Computed values

formula & space group & system & functional & result & lab value \\
\hline
hafnium tungsten nitride (Hf$_{2}$WN$_{3}$) & I4/mmm & - & DFT-LDA & density of states within about 0.2 eV of the Fermi level 0.416 states/eV per atom & - \\
ordered Sn$_{0.5}$Si$_{0.5}$As & I$\bar{4}$2d & - & r²SCAN & density of states within about 0.2 eV of the Fermi level 0.087 states/eV per atom & - \\
Au$_{5}$Ag intermetallic & P$\bar{6}$2m & - & r²SCAN & density of states within about 0.2 eV of the Fermi level 0.273 states/eV per atom; Drude plasma energy (mean over directions) 8.234 eV; Drude plasma energy (in the basal plane) 8.275 eV; Drude plasma energy (along c) 8.152 eV; resistivity times mean free path, ρλ (mean over directions) 9.581 10⁻¹⁶ Ω m²; resistivity times mean free path, ρλ (in the basal plane) 9.439 10⁻¹⁶ Ω m² & - \\
PrCoSi & P4/nmm & - & HSE & density of states within about 0.2 eV of the Fermi level 0.310 states/eV per atom; spin polarisation near the Fermi level 21.34 %; largest spin moment on one atom 1.910 μB & - \\
Ti$_{3}$MoIr$_{2}$ intermetallic & Cmmm & biaxial ε$_{∥}$ = +1%, (001) plane & OFR2 & density of states within about 0.2 eV of the Fermi level 0.386 states/eV per atom; energy relative to the unstrained cell 2.618 meV/atom; mean in-plane stress, positive in tension 3.446 GPa & - \\
Sc2PdRh & P4/mmm & - & vdW-DF-cx & density of states within about 0.2 eV of the Fermi level 0.561 states/eV per atom; mean Fermi velocity 5.249 10⁵ m/s & - \\
titanium nickel germanide (TiNiGe) & P4/nmm & - & WC & density of states within about 0.2 eV of the Fermi level 0.505 states/eV per atom & - \\
orthorhombic copper germanium selenide & - & biaxial ε$_{∥}$ = -0.5%, (010) plane & DFT-LDA & density of states within about 0.2 eV of the Fermi level 0.145 states/eV per atom & - \\
ZrPd2Cd & Fm-3m & on the lattice of ZrPd2In & HSE & density of states within about 0.2 eV of the Fermi level 0.501 states/eV per atom; mean Fermi velocity 6.293 10⁵ m/s & - \\
WC-type zirconium monosulfide & - & - & LDA+SOC & density of states within about 0.2 eV of the Fermi level 0.135 states/eV per atom & - \\
Ca$_{3}$La$_{2}$ intermetallic & R$\bar{3}$m & at 4 GPa & r²SCAN & density of states within about 0.2 eV of the Fermi level 1.207 states/eV per atom & - \\
ordered Si$_{0.5}$Ge$_{0.125}$Sn$_{0.375}$ & R3 & - & rMS-RPBEl & density of states within about 0.2 eV of the Fermi level 0.273 states/eV per atom & - \\
alpha-ThSi2-type lanthanum digermanide & I4$_{1}$/amd & - & r2SCAN+rVV10 & density of states within about 0.2 eV of the Fermi level 0.368 states/eV per atom & - \\
barium palladium platinum oxide (BaPdPt$_{2}$O$_{6}$) & Cmmm & lattice fixed to that of SrPdPt$_{2}$O$_{6}$ & r2SCAN+rVV10 & density of states within about 0.2 eV of the Fermi level 0.148 states/eV per atom & - \\
AuSn & Fddd & - & GGA-PBEsol & density of states within about 0.2 eV of the Fermi level 0.481 states/eV per atom; energy relative to the P63/mmc structure 40.96 meV/atom & - \\
MnAl (manganese aluminum) & Pm$\bar{3}$m & biaxial ε$_{∥}$ = +2%, (111) plane & r2SCAN+SOC & density of states within about 0.2 eV of the Fermi level 0.519 states/eV per atom; largest spin moment on one atom 3.420 μB; largest orbital moment on one atom, in size 0.011 μB & unstrained MnAl (τ, P4/mmm): ordered moment = 1.94 μB (for Mn) \\
ZrAuCu intermetallic & P$\bar{6}$m2 & - & r2SCAN+rVV10 & density of states within about 0.2 eV of the Fermi level 0.579 states/eV per atom; mean Fermi velocity 4.761 10⁵ m/s; Drude plasma energy (mean over directions) 4.921 eV; Drude plasma energy (in the basal plane) 4.567 eV; Drude plasma energy (along c) 5.562 eV; resistivity times mean free path, ρλ (mean over directions) 11.38 10⁻¹⁶ Ω m² & - \\
iridium ruthenium germanide (IrRuGe) & P$\bar{6}$2m & - & r2SCAN+SOC & density of states within about 0.2 eV of the Fermi level 1.001 states/eV per atom & - \\
TiIrCo$_{2}$ intermetallic & P4/mmm & - & HSE & density of states within about 0.2 eV of the Fermi level 0.517 states/eV per atom; mean Fermi velocity 4.698 10⁵ m/s & - \\
cobalt platinum palladium silicide (Co$_{2}$PtPdSi$_{2}$) & P4mm & - & vdW-DF-cx & density of states within about 0.2 eV of the Fermi level 0.775 states/eV per atom & - \\
Fe3GaAl2 & P4/mmm & -3.6% biaxial strain in the (001) plane, other dimensions held & PBEsol+SOC & density of states within about 0.2 eV of the Fermi level 1.026 states/eV per atom; largest spin moment on one atom 0.707 μB; largest orbital moment on one atom, in size 0.035 μB & - \\
LaCd & Cmcm & - & GGA-PBEsol & density of states within about 0.2 eV of the Fermi level 1.001 states/eV per atom; mean Fermi velocity 3.425 10⁵ m/s; shear modulus (Hill average) 16.69 GPa; Young's modulus (Hill average) 43.85 GPa; Drude plasma energy (mean over directions) 4.068 eV; resistivity times mean free path, ρλ (mean over directions) 14.08 10⁻¹⁶ Ω m² & - \\
WCu2Ag & P4/mmm & on the lattice of WPd2Ag & DFT-LDA & density of states within about 0.2 eV of the Fermi level 0.609 states/eV per atom; mean Fermi velocity 4.335 10⁵ m/s & - \\
BaPt$_{4}$Cd intermetallic & F$\bar{4}$3m & lattice fixed to that of BaPt$_{4}$In & optB86b-vdW & density of states within about 0.2 eV of the Fermi level 0.752 states/eV per atom & - \\
cubic NbBaO$_{3}$ & - & at 10 GPa & r²SCAN & density of states within about 0.2 eV of the Fermi level 0.232 states/eV per atom; shear modulus (Hill average) 110.2 GPa; Young's modulus (Hill average) 285.0 GPa; elastic constant C11 423.1 GPa; elastic constant C12 131.8 GPa; elastic constant C44 91.40 GPa & - \\
ZrPb2 & Cmcm & - & HSE & density of states within about 0.2 eV of the Fermi level 0.290 states/eV per atom & - \\
InNiBi intermetallic & F$\bar{4}$3m & lattice fixed to that of InNiSb & BLYP & density of states within about 0.2 eV of the Fermi level 0.443 states/eV per atom; mean Fermi velocity 7.400 10⁵ m/s; largest spin moment on one atom 0.000 μB & - \\
niobium tungsten molybdenum carbide (NbWMoC$_{3}$) & Cm & - & optB88-vdW & density of states within about 0.2 eV of the Fermi level 0.487 states/eV per atom & - \\
titanium niobium silicide (Ti$_{2}$NbSi$_{3}$) & P$\bar{6}$m2 & - & r²SCAN & density of states within about 0.2 eV of the Fermi level 0.476 states/eV per atom; Drude plasma energy (mean over directions) 5.564 eV; Drude plasma energy (in the basal plane) 6.511 eV; Drude plasma energy (along c) 2.843 eV; resistivity times mean free path, ρλ (mean over directions) 10.75 10⁻¹⁶ Ω m²; resistivity times mean free path, ρλ (in the basal plane) 7.958 10⁻¹⁶ Ω m² & - \\
tantalum aluminum silicide (Ta$_{3}$Al$_{2}$Si$_{4}$) & C2 & lattice fixed to that of Mo$_{3}$Al$_{2}$Si$_{4}$ & TM & density of states within about 0.2 eV of the Fermi level 0.171 states/eV per atom & - \\
Ti$_{5}$Nb intermetallic & Cmmm & - & r²SCAN & density of states within about 0.2 eV of the Fermi level 1.814 states/eV per atom & - \\
Au4Al3 & I4/mmm & - & GGA-PBEsol & density of states within about 0.2 eV of the Fermi level 0.153 states/eV per atom; shear modulus (Hill average) 38.82 GPa; Young's modulus (Hill average) 106.3 GPa; elastic constant C11 150.9 GPa; elastic constant C12 122.8 GPa; elastic constant C13 110.0 GPa & - \\